Computed values

trigonal Ba$_{2}$MgS$_{3}$ (P$\bar{3}$m1) | LDA | computed bandgap: 1.66 eV